Compound	Case	Functional	Remark	Result
CH$_{2}$CH$_{2}$I(ads) on CH$_{2}$CHCH$_{2}$-precovered Mo(110) with a CH$_{2}$CHCH$_{2}$ areal density of 2.7 × 10^14 cm⁻²	1.12 nm² cell	r2SCAN+rVV10//rev-vdW-DF2	the same calculation in rev-vdW-DF2 missed its lab check on clean surfaces	formation energy (against CH4(g), HI(g) and H2(g)) 0.98 eV
interstitial O in amorphous In-Ga-Zn oxide (In:Ga:Zn = 1:4:1)	at a site where it rests at charge 0 as a peroxide ion, with O bonded to In at 2.19 Å, In at 2.19 Å, and O bonded to Ga at 1.87 Å, In at 2.27 Å, Fermi level at the conduction band minimum, against ½O2	HSE06 hybrid DFT	a learned potential made the glass; not checked against measurements, and a related check on crystals missed; a single hole may be bound too weakly; one site in one model; includes a lasting rearrangement of the glass; a lower form of another sort isn't counted	formation energy (charge -1) -0.54 eV
CH$_{3}$O/Ru(10-11) adsorption system	-	rev-vdW-DF2	this method missed its lab check	formation energy (against CH4(g), H2O(g) and H2(g)) 0.07 eV
CCCCC/Rh(111) adsorption system	-	RPBE//rev-vdW-DF2	the same calculation in rev-vdW-DF2 missed its lab check	formation energy (against CH4(g) and H2(g)) 10.15 eV
AlClI adsorbed on Al/Sc-terminated Al3Sc(111)	-	optB88-vdW//rev-vdW-DF2	the same calculation in rev-vdW-DF2 missed its lab check	formation energy (against Al(s), HCl(g), HI(g) and H2(g)) -3.53 eV
single F-for-O substitution in a low-density model of amorphous InGaZnO$_{4}$ at 4.75 g/cm³	at an O site originally bonded to Ga at 1.84 Å, Ga at 2.02 Å, In at 2.25 Å, Zn at 2.35 Å, Fermi level at the conduction band minimum, against ½F2 and ½O2	HSE06 (relaxed in HSE06)	a learned potential made the glass; not checked against measurements; one site in one model	formation energy (charge +1) -0.57 eV
interstitial chlorine in amorphous indium gallium oxide (In:Ga = 2:1)	at a site where it rests at charge -1 as a chloride ion, with Cl bonded to Ga at 2.51 Å, Fermi level at the conduction band minimum, against ½Cl2	HSE06 (relaxed in HSE06)	a learned potential made the glass; not checked against measurements; one site in one model	formation energy (charge -1) -0.11 eV
Ta(NH$_{3}$)Cl$_{2}$* on the N-terminated ε-TaN(10-11) surface	-	optB88-vdW//rev-vdW-DF2	the same calculation in rev-vdW-DF2 missed its lab check	formation energy (against Ta(s), HCl(g), NH3(g) and H2(g)) -5.02 eV